PET-OMat-S (machine-learned potential) predicts that Pb$_{4}$Ga$_{2}$NbVO$_{12}$ [I4/mmm, tetragonal] has an incompressibility of 152 GPa.
PBE predicts that the ZrTiN$_{2}$(110) surface [P4/mmm, tetragonal] (4.4 Å thick) has a workfunction of 2.51 eV.
PBE gives tellurium at the phosphorus position (TeP) in CoP$_{3}$ [Im$\bar{3}$, cubic] (8.33% Te-doped) a lattice parameter along the a axis of 7.857 Å, an average distance from the dopant site to its 4 nearest neighbors of 2.467 Å and a lattice volume change on a per-atom basis of 5.460 %.
r²SCAN gives the wurtzite MgO(11$\bar{2}$0) surface [P6$_{3}$mc, hexagonal] (5.0 Å thick) a specific surface energy of 1.57 J/m2. As measured, MgO (Fm-3m) has a mean surface energy of 1 J/m² (298 K, in vacuum).
LDA predicts that the ZrVSi$_{2}$(100) surface [Pmn2$_{1}$, orthorhombic] (3.7 Å thick) has a N(E) within ~0.2 eV of E$_{F}$ of 0.876 states/eV per atom.
PW91 gives the (0001) surface of low quartz (SiO$_{2}$) (7.3 Å thick) an ionization potential (IP) of 8.30 eV. As measured, SiO2 (amorphous) has an ionisation energy of 9.4 eV.
PBEsol predicts that the B2 RuTi(110) surface (12.9 Å thick) has a N(E) within ~0.2 eV of E$_{F}$ of 0.624 states/eV per atom.
PW91 gives the FeSi-type OsSi(001) surface [P2$_{1}$3, cubic] (9.6 Å thick) a workfunction of 4.93 eV.
PBE+D3(BJ) predicts that In$_{2}$SeS [P$\bar{3}$m1, trigonal] has a ΔE$_{f}$ of -0.54 eV per atom.
r²SCAN gives the CrSi2-type TaGe$_{2}$(0001) surface (4.5 Å thick) a workfunction of 4.33 eV.
r²SCAN predicts that Sn$_{2}$GeSi [P$\bar{4}$m2, tetragonal] has a lattice parameter along the a axis of 4.297 Å and a cell length c of 6.051 Å.
PBEsol gives chlorine at the sulfur position (ClS) (next to 3 Cd and 1 Hg) in CdHgZnS$_{3}$ [Cm, monoclinic] (site fraction 1/18) a computed widest DOS gap near the Fermi level E$_{F}$ of 0.614 eV and a computed electronic gap between occupied and empty levels of 0.000 eV.
HSE03 predicts that P substituting for S (site 1 of 3) in Mo2S3Se [P3m1] (16.7% P) has a computed electronic gap between occupied and empty levels of 0.000 eV.
optB86b-vdW gives the TaAl(11$\bar{2}$0) surface [P$\bar{6}$m2, hexagonal] (8.8 Å thick) a computed band gap of 0.00 eV. Measurements on bulk TaAl (phase not stated) find a band gap of 0 eV (metallic, no gap).
SevenNet-0 (machine-learned potential) gives copper at the silicon position (CuSi) in NbSiAs [P4/nmm, tetragonal] (site fraction 1/8) a substitution energy E$_{sub}$ of 0.84 eV.
PBEsol predicts that the BaN$_{2}$(010) surface [C2/c, monoclinic] (6.5 Å thick) has a specific surface energy of 0.62 J/m2.
PET-MAD-S 1.6 (machine-learned potential) predicts that Ga$_{2}$S$_{2}$Se [Cc, monoclinic] has a ΔE$_{f}$ of -0.79 eV per atom.
PBE gives Ag4In7Bi [Amm2] an incompressibility of 49 GPa.
PBEsol gives MnCoNi6 [P4/mmm] a N(E) within ~0.4 eV of E$_{F}$ of 1.200 states/eV per atom, a spin polarization near the Fermi level of -43.18 % and a highest spin magnetic moment among all atomic sites of 3.116 μ_B.
r²SCAN predicts that the SnSi$_{3}$CGe$_{3}$(010) surface [Cm, monoclinic] (11.4 Å thick) has a workfunction of 4.39 eV.
SevenNet-0 (machine-learned potential) predicts that Sn$_{6}$Ge$_{8}$Si$_{5}$C [Pm, monoclinic] has an incompressibility of 56 GPa.
PBE gives the HfSnO$_{4}$(010) surface [Cmmm, orthorhombic] (10.2 Å thick) (remark: doubtful: it includes the strain energy of another functional's geometry) a specific surface energy of 1.27 J/m2.
PBE predicts that ZnCd$_{2}$Mn$_{3}$Te$_{6}$ [P312, trigonal] (remark: not the ground state; doubtful: the cell and its end members may not have kept one structure) has a ΔE$_{mix}$ vs. P312 CdMnTe$_{2}$ and P312 ZnMnTe$_{2}$ of 13.85 meV atom⁻¹.
LDA predicts that the In$_{2}$GaN$_{3}$(100) surface [Cmc2$_{1}$, orthorhombic] (15.6 Å thick) (remark: doubtful: it includes the strain energy of another functional's geometry) has a specific surface energy of 1.71 J/m2.
PET-OMat-S (machine-learned potential) predicts that Fe2Pt3Ni3 [Pmm2] has a ΔE$_{f}$ of -0.17 eV per atom.
BLYP predicts that Al$_{2}$In$_{2}$P$_{2}$AsSb [Pmm2, orthorhombic] has a cell volume per atom of 27.7 Å³ per atom.
RPBE gives the Ga$_{2}$AlSbAs$_{2}$(100) surface [Imm2, orthorhombic] (4.1 Å thick) (remark: doubtful: it includes the strain energy of another functional's geometry) a specific surface energy of 0.37 J/m2.
LDA predicts that Al$_{2}$SbAs [P$\bar{4}$m2, tetragonal] has a highest zone-center phonon frequency of the computed cell of 377.7 cm^-1 and a ΔE$_{mix}$ vs. F$\bar{4}$3m AlAs and F$\bar{4}$3m AlSb of 33.71 meV atom⁻¹.
SevenNet-0+D3(BJ) (machine-learned potential) gives Ca4BiSbO [I4mm] a cell volume per atom of 25.3 Å³ per atom.
LDA predicts that lithium at the zinc position (LiZn) (3-fold site) in Zn$_{2}$SnGeO$_{6}$ [R3, rhombohedral] (25% Li-doped) has a lattice parameter along the a axis of 5.100 Å, a cell length c of 13.61 Å, an average distance from the dopant site to its 3 nearest neighbors of 1.936 Å and a lattice volume change on a per-atom basis of -1.315 %.
PBE predicts that a (11-20) film of ZnSe (about 8 Å thick, with S for the outermost Se) has an ionization potential (IP) of 6.04 eV.
r²SCAN gives the (100) surface of HfO2 [P42/nmc] (9.0 Å film) an electron affinity χ of 1.65 eV. In the lab, HfO2 (phase not stated) shows an electron affinity of 2.7 eV.